Calculated properties

[r2SCAN] VSi₂ contact to GaP (110): specific interface energy γi = 1.58 J/m²
[r2SCAN with HSE06 band edges] Y₂In contact to AlGaN₂ (101̄0) (remark: this method failed its lab check): n-type Schottky barrier = 1.92 eV, p-type Schottky barrier = 2.26 eV
[r2SCAN+rVV10] tetragonal Sn (100)/cubic ZnTe (110) stack: shortest film–substrate distance = 2.75 Å, interface dipole potential step ΔV = -0.48 eV
[r2SCAN] amorphous Mg₀.₈Si₀.₂O₁.₂–1L-MoSe₂ interface (remark: a learned potential made the glass; this method failed its lab check): mass density of the insulator = 2.799 g/cc, electronic dielectric constant of the gate insulator = 2.654
[r2SCAN with HSE06 band edges] V₃Pt contact to GaAs (100) (remark: this method failed its lab check): n-type Schottky barrier = 0.65 eV, p-type Schottky barrier = 0.57 eV
[r2SCAN] As substituting for Si at the Ag(111)/Si(111) interface, 1.95×10¹⁴ per cm² (remark: an idealized interface; this method failed its lab check): E(Si site, interior of Si) − E(main interface site) = 0.96 eV, energy change on moving the solute from the main interface site to a substitutional site in the 6th Si atomic layer = 0.79 eV, energy at the substitutional site in the third Si atomic layer relative to the main interface site = 0.45 eV, E_rel (substitutional, Si atomic layer 2, main interface site = 0) = 0.36 eV, energy difference ΔE for Si-site substitution in the first Si atomic layer, measured from the main interface site = 0.00 eV, E(Ag site, interior of Ag) − E(main interface site) = 1.05 eV
[HSE06 with spin–orbit coupling] AlN/Ga₀.₄₃₇₅Al₀.₅₆₂₅N heterostructure, pseudomorphic on AlN(101̄0) (remark: this method failed a lab check: barrier for holes): VBO (AlN − Ga0.4375Al0.5625N) = -0.409 eV
[r2SCAN+rVV10] TiN (001) deposited on anatase-type TiO₂ (101): interface distance d_int = 1.97 Å
[r2SCAN+rVV10 with HSE06 band edges] trigonal Cs₂PtC₂ (101̄0)/monoclinic AlGa₃N₄ (010) [wurtzite (11-20)]: VBO (Cs₂PtC₂ − AlGa₃N₄) = 3.76 eV, CBO (Cs₂PtC₂ − AlGa₃N₄) = 1.54 eV
[r2SCAN+rVV10 with HSE06 band edges] tetragonal CdSnAs₂ (100)/cubic InP (100), fit 2 (remark: not checked against measurements): VBO (CdSnAs₂ − InP) = 0.53 eV, CBO (CdSnAs₂ − InP) = -0.66 eV
[r2SCAN] MoB contact to SiGe (110): specific interface energy γi = 1.49 J/m²
[r2SCAN+rVV10 with HSE06 band edges] pyrochlore Gd₂Sn₂O₇ (110)/monoclinic HfS₃ (001) (remark: 4f levels left out): VBO (Gd₂Sn₂O₇ − HfS₃) = -0.13 eV, CBO (Gd₂Sn₂O₇ − HfS₃) = 2.49 eV
[r2SCAN+rVV10] hexagonal Tm (101̄0)/orthorhombic Gd₃NbO₇ (010) stack (remark: this method failed a lab check: work of separation): work of separation W_sep = 2.55 J/m²
[r2SCAN with HSE06 band edges] ScAu contact to c-BN (110) (remark: this method failed its lab check): n-type Schottky barrier = 2.85 eV, p-type Schottky barrier = 2.93 eV
[r2SCAN+rVV10] V (110)/1L-InSe (remark: the sheet didn't stay whole): unrelaxed work of adhesion = 4.476 J/m², vertical distance between the monolayer and the surface = 1.90 Å, contact work function = 4.973 eV, sheet-induced vacuum level shift = 0.088 eV
[r2SCAN] film of TlW on amorphous ZrO₂ (remark: a learned potential made the glass): work function of the separated electrode = 3.762 eV, unrelaxed W_sep = 0.608 J/m²
[r2SCAN+rVV10 with HSE06 band edges] P4/nmm LaSF(001) on Pnma YCuS2(100): VBO (LaSF − YCuS₂) = -1.08 eV, CBO (LaSF − YCuS₂) = -1.37 eV
[r2SCAN+rVV10] Pm-3m NdZn(100) on P-1 Mg2V2O7(001): shortest film–substrate distance = 2.23 Å, interface dipole potential step ΔV = -1.20 eV
[r2SCAN with HSE06 band edges] PtGe₂ contact to AlN (0001) (remark: this method failed its lab check): n-type Schottky barrier = 2.77 eV, p-type Schottky barrier = 2.84 eV
[r2SCAN+rVV10 with HSE06 band edges] Ir (001) deposited on LaAlO₃ (101̄4): n-type Schottky barrier = 2.27 eV
[r2SCAN with HSE06 band edges] YPt₃ contact to diamond (111) (remark: this method failed its lab check): n-type Schottky barrier = 4.16 eV, p-type Schottky barrier = 1.14 eV
[r2SCAN with HSE06 band edges] TaV₂ contact to AlN (0001̄) (remark: this method failed its lab check): n-type Schottky barrier = 1.86 eV, p-type Schottky barrier = 3.75 eV
[HSE06] Ga_Si substitutional defect at the C54 TiSi₂(311)/Si(111) interface, 1.3×10¹⁴ per cm² (remark: the contact is strongly strained; an idealized interface; the same calculation in r2SCAN failed its lab check): E(Si site, interior of Si) − E(main interface site) = 1.35 eV, energy at the substitutional site in the third Si atomic layer relative to the main interface site = 0.60 eV, E_rel (substitutional, Si atomic layer 2, main interface site = 0) = 0.00 eV, energy difference ΔE for Si-site substitution in the first Si atomic layer, measured from the main interface site = 0.12 eV, substitutional impurity energy on the Si site in bulk C54-TiSi₂, relative to the main interface site = 0.79 eV
[r2SCAN+rVV10 with HSE06 band edges] R-3c NdAlO3(11-20) on F-43m TiNiSn(110) (remark: 4f levels left out): VBO (NdAlO₃ − TiNiSn) = -3.75 eV, CBO (NdAlO₃ − TiNiSn) = 1.33 eV